1. Pb8SSe7 [Amm2]: DFT-PBE (remark: doubtful: it includes the strain energy of another functional's geometry) ΔHf -0.55 eV per atom
2. OII-HfO2, under biaxial strain of -2% in the (010) plane: HSE06@PBE computed band-gap energy 5.54 eV [experiment: unstrained HfO2 (phase not stated): band gap = 5.5 eV (bulk)]